Simulation summary

According to transition-state theory on r²SCAN+rVV10, the reaction Si2H6(g) → Si2H5* + H* (dissociative adsorption) at two top atoms that surface each other across a trough (bare Si and bare Si) on otherwise H-passivated Si(110) surface (lateral cell area of 1.25 nm²) (remark: this method missed its lab check on barriers; a barrierless path may exist) has a log10(rate/s⁻¹) per free site from the gas at 1 Torr, 400 °C of 3.3, a log10(rate/s⁻¹) per free site from the gas at 1 Torr, 600 °C of 3.2, a log10(rate/s⁻¹) per free site from the gas at 1 Torr, 800 °C of 3.2, a log10(rate/s⁻¹) per free site from the gas at 1 Torr, 1000 °C of 3.3, a log10 of the surface reaction rate constant in s⁻¹, starting from the adsorbed state, at 400 °C of 11.0 and a log10 of the surface reaction rate constant in s⁻¹, starting from the adsorbed state, at 600 °C of 11.1. At the rev-vdW-DF2//r²SCAN+rVV10 level, the reaction AlCl* + 2 F* → Al vacancy + AlF2Cl(g) at a top Al atom (originally bonded to 4 F and 2 O) on amorphous AlOF (in a rebuilt form of the surface, 1.39 nm² cell) (remark: not checked against measurements; one site of one small amorphous model) shows an energy change on desorption of the etch product of 4.65 eV. At the scalar-relativistic LDA level, an isolated pair of neutral He and Sr atoms (lowest electronic state found, relative to the separate atoms) (remark: not checked against measurements) shows a pair interaction energy at an interatomic distance of 3.5 Å of 0.031 eV and a pair interaction energy at an interatomic distance of 3.75 Å of 0.012 eV. According to RPBE//rev-vdW-DF2, Cl abstraction from SiCl₃OCH(CH₂N(CH₃)₂)(CH₃)* by the Si-terminated NiSi₂(111) surface to give SiCl₂OCH(CH₂N(CH₃)₂)(CH₃)* and Cl* has a TS energy vs. gas-phase reactant of 1.29 eV. According to LDA + Kubo-Greenwood on PBEsol geometries, randomly placed interstitial H atoms in Mo (#229) (mean over directions with stationary atoms, 12.0 defects for every 100 sites of the host lattice) (remark: not checked against measurements) has a ρ0 of 9.5 micro-ohm cm and a ρ_res/c (c = defect concentration) of 0.79 μΩ cm per % of sites. At the r²SCAN+rVV10 level, pseudomorphic Ni on monolayer h-BN shows a misfit strain εm of the film, referenced to its own fcc (111) (tensile positive) of 2.0 %. At the r2SCAN level, an O vacancy holding one H in amorphous InGaZnO4 of low density (5.53 g/cm³) (charge -1, with H bonded to Ga at 1.62 Å, Zn at 1.72 Å, and 2.67 Å from the nearest O) (remark: a learned potential made the glass; this method's wavenumbers just missed their lab check) shows a highest H vibrational frequency in the harmonic approximation of 1766 cm^-1 and a q_Bader(H) of -0.47 e. At the r²SCAN+rVV10 level, a 2-atom tungsten cluster supported on bare β-Si₃N₄(0001) (non-reacted adsorption configuration) (remark: this method missed its lab check; an atom lies within the surface; rests on an intact structure that is metastable against reacting with the surface; the surface is metastable, as it has a lower form; the flat form isn't level) shows an energy of the heaped or upright form less the flat-lying form of 0.25 eV. According to transition-state theory on optB88-vdW//r²SCAN+rVV10, the reaction O-H* + Ru(EtCp)2 → O-Ru(EtCp)* + EtCpH (Ru(EtCp)2 = bis(ethylcyclopentadienyl)ruthenium) at a full inhibitor layer of 2,2,6,6-tetramethyl-3,5-heptanedione (enol) (bound by Hthd + OH* → C11H19O2* + H2O; 1.4 per nm²) on amorphous SiO₂ with 4.1 OH/nm² (at a gas pressure of 10 Pa, in a 1.45 nm² simulation cell) (remark: not checked against measurements; one patch of a glass that a learned potential made; the reference layer relaxed to a lower form; the slab has a lower form; with estimated vibrations) has a log10(r_net / s⁻¹) per site at 150 °C, competing reactions neglected of -30.0, a log10(r_net / s⁻¹) per site at 250 °C, competing reactions neglected of -24.0 and a log10(r_net / s⁻¹) per site at 350 °C, competing reactions neglected of -20.1. At the r²SCAN+rVV10 level, the etch step (*Ge)2(*SiH)GeH + H(g) → (*Ge)2GeH2 + *SiH• (H• breaking the Ge-Si dimer bond, from the Ge side) on Si₀.₅Ge₀.₅(100)-(2×1) with its dimer atoms each bearing one H (A = 1.22 nm² per surface cell) (remark: this method missed its lab check on barriers; no saddle was found; one random arrangement of the alloy; semilocal DFT tends to lower or remove radicals' barriers) shows an ETS − EIS of 0.00 eV. At the HISS level, self-trapped holes (a peroxide at charge +2) in amorphous In-Ga-Zn oxide (In:Ga:Zn = 1:3:6) (on atoms within a few Å of an O site at the top of the valence band, originally bonded to Zn at 1.93 Å, Zn at 2.02 Å, Zn at 2.03 Å, Zn at 2.13 Å, Fermi level at the conduction band minimum, against the perfect film) (remark: a learned potential made the glass; not checked against measurements, and a related check on crystals missed; a single hole may be bound too weakly; one site in one model; includes a lasting rearrangement of the glass; a lower form of another sort isn't counted) shows an energy required to form the defect in charge state +1 of 2.35 eV. At the optB88-vdW//rev-vdW-DF2 level, the reaction NH₃* + O* → NH₂* + OH* on the N/Ti-terminated TiN(100) surface (remark: the same calculation in rev-vdW-DF2 missed its lab check; a lower minimum lies just before the saddle; no saddle was found on the path; the top lies below the separated reactants or products) shows an activation energy along the proposed path, from separately adsorbed reactants of 0.09 eV.